{"compound": "At1 Li1", "space_group": "Fm-3m", "system": "type: zinc blende", "method": "the RPA on a second structure type (on r2SCAN's orbitals)", "RPA relative energy of the zinc-blende phase [meV atom⁻¹]": -1, "abs(ΔE_RPA) relative to the zincblende (ZB) phase [meV atom⁻¹]": 1}
{"compound": "NaCl-type SnSb", "method": "the RPA on a second structure type (on r2SCAN's orbitals)", "RPA relative energy of the zinc-blende phase [meV atom⁻¹]": 321, "abs(ΔE_RPA) relative to the zincblende (ZB) phase [meV atom⁻¹]": 321}